| Formula | Space group | System | Functional | Remark | Result |
|---|---|---|---|---|---|
| clean Ru(0001) surface | - | C atom (in C4H10NSi; bonded to 3 H and C) of reacted SiH3(NEt2) (split into C4H10NSi (on Ru) and 3 × H (on Ru)), θ = 0.99 nm⁻² | PBEsol ΔSCF on r2SCAN+rVV10 geometries | its lab check passed, but had no case like this; other products may be lower; the hole is probably overscreened in this small cell; a charge-transfer final state, so the main line may lie higher | C 1s XPS peak position on a Fermi-referenced binding-energy scale calibrated with one measured line 285.04 eV |
| HBr adsorbed on hydroxylated β-Ga2O3(010), with 5.8 terminal OH and 5.8 bridging OH per nm² | - | coverage 0.73 per nm², reacted: split into Br (on Ga) and H (on O), 1 Br-H bond opened | RPBE-D3//r2SCAN+rVV10 | not checked against measurements; other products may be lower | E$_{ads}$ for reactive adsorption from the gas phase (negative if exothermic) -1.38 eV |
| In-substituted AlN in the rocksalt structure (In cation-site fraction 25%) | - | fully relaxed, single Al$_{36}$In$_{12}$N$_{48}$ SQS | r2SCAN+rVV10 | this method missed its lab check | relative energy with respect to the wurtzite phase 417.4 meV per formula unit |
| alpha-quartz SiO2 | P3221 | As on Si's site next to a vacancy of O, net spin 1 μB at charge +2 and 0 μB at charge +1, in a metastable form at charge +2 | HISS | such barriers missed their lab check, and real ones can be far lower | classical barrier for hole capture at charge state +1 (configuration-coordinate diagram) 0.03 eV; Marcus barrier height for hole trapping at the defect with charge +1 0.04 eV |